r2SCAN+rVV10 gives Sb0.38S0.62 glass (remark: this method failed its lab check; its conductivities tend to be low) a thermal conductivity at 100 K from Allen-Feldman theory of 0.150 W m⁻¹ K⁻¹, a thermal conductivity at 150 K from Allen-Feldman theory of 0.170 W m⁻¹ K⁻¹, a thermal conductivity at 200 K from Allen-Feldman theory of 0.180 W m⁻¹ K⁻¹, a thermal conductivity at 250 K from Allen-Feldman theory of 0.186 W m⁻¹ K⁻¹, a thermal conductivity at 400 K from Allen-Feldman theory of 0.194 W m⁻¹ K⁻¹ and a thermal conductivity at 500 K from Allen-Feldman theory of 0.195 W m⁻¹ K⁻¹.